Calculated properties

H-terminated Si(110) except at the reaction site, reaction SiCl4(g) → SiCl3* + Cl* (dissociative adsorption) at two top atoms that face each other across a trough (bare Si and bare Si), 1.25 nm² surface cell
functional: RPBE//r²SCAN+rVV10
remark: not checked against measurements
adsorption energy before reaction (negative if bound): 0.20 eV
reaction energy (from the separated reactants to the product): -1.25 eV

MgZn7Se8 (F-43m, cubic), Er_Mg defect, chemically ordered alloy
functional: r²SCAN with HSE06 band edges + a hydrogenic model with r²SCAN's band mass
remark: the host's gap may be too narrow; this method missed its lab check; 4f levels left out
transition level above valence band (+1/0): 2.47 eV
transition level below conduction band (+1/0): 0.02 eV

underdense amorphous InGaZnO4 of density 4.75 g/cm³, Ga atom (bonded to 4 O; to 5 O without the defect; 2.40 Å from the defect) at an O vacancy (charge +2; the missing O was bonded to 3 In and 1 Ga; nearest metals In at 2.0 Å, In at 2.2 Å, Ga at 2.4 Å, In at 2.8 Å and Zn at 3.6 Å)
functional: r²SCAN
remark: such values missed their lab check; a learned potential made the glass; includes a lasting rearrangement of the glass
quadrupole coupling C_Q of ⁷¹Ga: 9.7 MHz
field-gradient asymmetry η: 0.43

a-InGaO (In:Ga = 1:1), O atom (bonded to 1 In and 2 Ga; 3.27 Å from the defect) at an O vacancy (charge +2; the missing O was bonded to 1 In and 2 Ga; nearest metals Ga at 2.1 Å, In at 2.3 Å, Ga at 2.4 Å, Ga at 3.0 Å and In at 3.5 Å)
functional: HSE06 on r²SCAN geometries
remark: such values missed their lab check; a learned potential made the glass
quadrupole coupling C_Q of ¹⁷O: 6.19 MHz

adsorbed CH2 on Ru(0001) with preadsorbed F at 11.8 atoms/nm², surface cell area 1.02 nm²
functional: r²SCAN+rVV10//rev-vdW-DF2
remark: the same calculation in rev-vdW-DF2 missed its lab check on clean surfaces
formation energy (against CH4(g) and H2(g)): 1.42 eV
change in adsorption energy from the clean surface (positive if weaker): 1.05 eV

hydroxylated monoclinic HfO2(-111), with 2.3 terminal OH and 2.3 bridging OH per nm², C atom (bonded to 3 H and O; C-O 1.39 Å) of intact adsorbed Ti(OMe)4, coverage 0.76 per nm²
functional: PBEsol ΔSCF on r²SCAN+rVV10 geometries
remark: its lab check passed, but had no case like this; a bond of the surface opens
core-level C 1s binding energy (from the vacuum level of the adsorbate-free surface, calibrated to one measured line): 292.57 eV

gas-phase abstraction Pt(CH3)3Cp + CH3 → Pt(CH2)(CH3)2Cp + CH4
functional: ωB97M-V//ωB97X-D3(BJ)
Eckart tunneling factor at the highest transition state (100 °C): 12
Eckart tunneling factor at the highest transition state (200 °C): 4.2
Eckart tunneling factor at the highest transition state (300 °C): 2.6
Eckart tunneling factor at the highest transition state (400 °C): 2

w-AlN, Fe_Al defect, q = +2, 3 unpaired spins
functional: r²SCAN
remark: rough, as its electronic state depends on the k-points
distance from Fe to N (the nearest N): 1.84 Å
distance from Fe to N (the 2nd to 4th nearest N): 1.85 Å

amorphous In-Ga-Zn-O (In:Ga:Zn = 10:1:1), O atom (neighbours In at 2.07 Å (which has 5 O), In at 2.12 Å (6 O), In at 2.14 Å (6 O)), non-defective cell, melt-quench realization 7, spectrum broadened by 1 eV, photon energies calibrated using the experimental ZnO peak
functional: LAK with a full core hole on r²SCAN geometries
remark: not checked against measurements; a learned potential made the glass
peak cross-section of the O K-edge absorption (1st of 5 peaks): 0.90 Mb
peak cross-section of the O K-edge absorption (2nd of 5 peaks): 0.75 Mb
peak cross-section of the O K-edge absorption (3rd of 5 peaks): 0.63 Mb
peak cross-section of the O K-edge absorption (4th of 5 peaks): 0.41 Mb
peak cross-section of the O K-edge absorption (5th of 5 peaks): 0.41 Mb

a-InGaO (In:Ga = 2:1), O atom (bonded to 2 In and 1 Ga; 3.46 Å from the defect) at interstitial H (charge -1; as a hydroxyl; nearest metals Ga at 2.5 Å, In at 2.5 Å, In at 2.9 Å, In at 2.9 Å and Ga at 2.9 Å)
functional: r²SCAN
remark: not checked against measurements; a learned potential made the glass; metals trap two of the electrons, and in HSE06 such forms are almost never as stable as charge +1; includes a lasting rearrangement of the glass; without the cell's charged background, about 0.2 eV higher per unit of positive charge; with the core hole its sign may differ
initial-state O 1s binding-energy shift (relative to its element's mean in the defect-free film): 0.12 eV
initial-state O 1s binding-energy shift (relative to the same atom without the defect): 0.07 eV

NbSi2 (P6222), Sn on Si's site
functional: RPBE on r²SCAN geometries
remark: not checked against measurements
solution energy (against bulk Sn and bulk Si): 1.54 eV

a-GaZnO (Ga:Zn = 2:1), Zn atom (bonded to 4 O at 1.94 to 2.00 Å), pristine structure from quench run 6
functional: r²SCAN
remark: such values missed their lab check; a learned potential made the glass
quadrupole coupling C_Q of ⁶⁷Zn: 19.7 MHz
field-gradient asymmetry η: 0.31

Si-O bond breaking by F⁻(aq) in SiO2 modeled as a SiF3-OSi(OH)3 cluster, no further explicit waters, etchant at 1 mol/L, associative path
functional: PBE0-D3(BJ)/SMD//B3LYP-D4
remark: this method missed its lab check; rough, as its top isn't a saddle; with so few waters the barrier may be far off
Gibbs energy barrier at 25 °C (largest rise from the reactants or any minimum reached first): 142.7 kJ/mol
log10 of the Eyring rate per bond in s⁻¹ (25 °C, 1 mol/L of etchant): -12.2

CH3CH(CH3)OH adsorbed on the (111) face of rhodium already covered with 1.9 cyclopentadienyl ligands per square nanometer, surface cell area 1.57 nm²
functional: RPBE//rev-vdW-DF2
remark: the same calculation in rev-vdW-DF2 missed its lab check on clean surfaces; the clean surface's cell may differ in width
change in adsorption energy from the clean surface (positive if weaker): 0.23 eV

the gas-phase dissociative ionization e⁻ + Zr(SiH3)(NMe2)3 → Zr(NMe2)3 + SiH3⁺ + 2 e⁻
functional: r²SCAN-D4//ωB97X-D3(BJ)
remark: not checked against measurements
thermochemical threshold energy at 0 K: 11.03 eV

reaction Hf(MeCp)(CH3)* → Hf(MeCp)* + CH3* on Hf/N-terminated HfN(100)
functional: rev-vdW-DF2
remark: this method puts whole depositions too far uphill
reaction energy (each species adsorbed separately): 0.82 eV

MgZnO2 (Pmc21) with 12.5% of the Mg sites occupied by Ce (2.6×10²¹ cm⁻³), periodically doped ordered alloy, neutral impurities, r2SCAN cell parameters from before doping, excluding SOC
functional: TASK on r²SCAN geometries
remark: not checked against measurements
Fermi level above the conduction band edge (undoped host with as many electrons in rigid bands): 1.484 eV
density of states at the Fermi level (undoped host with as many electrons in rigid bands): 3.4e+21 per eV per cm³

bare Co(0001) surface, band of the C-H stretch of CH bonded to two C and two Co (one mode per cell) at the reacting site after the step aniline → NHPh* + H* (aniline dissociates at a bond to H), cell area 0.8 nm²
functional: r²SCAN+rVV10
remark: not checked against measurements; the product may have lower forms
infrared intensity (per cell, field normal to the surface): 0.2 km/mol

β-Si3N4(0001) with 6.0 NH2 and 6.0 NH per nm², band of the Si-N stretch of NH2 bonded to Si (one mode per cell) at the reacting site after the step N-H* + SiH3(NiPr2) → N-SiH3* + HNiPr2, 1.5 nm² cell
functional: r²SCAN+rVV10
remark: the product may have lower forms
mean length of the stretching bonds: 1.727 Å
Cartesian force constant between the bond's two atoms (along the bond): 20.3 eV/Å²

hydroxylated α-Al2O3(0001), with 15.3 bridging OH per nm², ordered monolayer of the aminosilane C15H35NOSi (O-H* + R-SiMe2(NMe2) → O-SiMe2R* + HNMe2, R = 11-hydroxyundecyl)
functional: optB88-vdW on rev-vdW-DF2 geometries
remark: not checked against measurements; a small difference, which magnifies errors
reaction energy per added molecule (on going from 2.04 to 2.56 per nm², negative if favourable): -1.5 eV
reaction energy per added molecule (on going from 2.56 to 3.41 per nm², negative if favourable): 1.9 eV

SiO2 on unstrained Si0.25Ge0.75(001), Ge dangling bond (backed by two Si and one Ge) (charge -1; 0.9 Å into the Si0.25Ge0.75 from the interface; nearest its centre are Ge at 0.0 Å, Si at 2.4 Å and Si at 2.5 Å) in a stack
functional: PBEsol on HSE06 geometries
remark: atoms' shifts narrowly missed their lab check; one small model of the interface; the alloy is an ordered stand-in
initial-state Ge 2p binding-energy shift caused by the defect (one atom 0.0 Å from the defect's centre): -0.96 eV
initial-state Si 2p binding-energy shift caused by the defect (one atom 2.4 Å from the defect's centre): -0.47 eV
initial-state Si 2p binding-energy shift caused by the defect (one atom 2.5 Å from the defect's centre): -0.48 eV
initial-state Ge 2p binding-energy shift caused by the defect (one atom 2.5 Å from the defect's centre): -0.48 eV
initial-state O 1s binding-energy shift caused by the defect (one atom 3.1 Å from the defect's centre, the lower in value of 2 sorts there): -0.43 eV
initial-state O 1s binding-energy shift caused by the defect (one atom 3.1 Å from the defect's centre, the higher in value of 2 sorts there): -0.32 eV

SiO2 (amorphous, OH coverage 4.1 nm⁻²), reaction O-H* + MgCp2 → O-Mg(C5H5)* + CpH (first ligand exchange), 1.45 nm² supercell
functional: r²SCAN+rVV10
remark: one patch of a glass that a learned potential made; the reference surface relaxed to a lower form
computed gap of the thin slab with its surface states (after the step, with any gaseous product gone): 4.24 eV

gaseous [GaH3]2, name: gallium trihydride dimer
functional: G0W0@ωB97X-D3(BJ)//ωB97X-D3(BJ)
remark: not checked against measurements
binding energy of occupied level 2 (counted from the highest, with levels of like energy grouped): 11.7 eV
binding energy of occupied level 3 (counted from the highest, with levels of like energy grouped): 11.9 eV
binding energy of occupied level 4 (counted from the highest, with levels of like energy grouped): 12.0 eV
binding energy of occupied level 5 (counted from the highest, with levels of like energy grouped): 14.6 eV
binding energy of occupied level 6 (counted from the highest, with levels of like energy grouped): 18.0 eV
binding energy of occupied level 7 (counted from the highest, with levels of like energy grouped): 26.4 eV

H3PO4-assisted hydrolysis of the Si–H bond of the silicon cluster model Si(SiH3)2F-H in aqueous solution, 3 additional explicit water molecules, 1 M etchant, associative mechanism
functional: PBE0-D3(BJ)/SMD//B3LYP-D4
remark: this method missed its lab check
Gibbs energy of the reactant complex relative to the separated reactants (25 °C): 12.3 kJ/mol
Gibbs energy of the first transition state relative to the separated reactants (Si-O forms, 25 °C): 82.2 kJ/mol
Gibbs energy of the first intermediate relative to the separated reactants (adduct, 25 °C): 60.5 kJ/mol
Gibbs energy of the second intermediate relative to the separated reactants (adduct, 25 °C): 60.2 kJ/mol
Gibbs energy of the third transition state relative to the separated reactants (Si-H breaks and H transfer, 25 °C): 73.5 kJ/mol
Gibbs energy of the product complex relative to the separated reactants (25 °C): -41.9 kJ/mol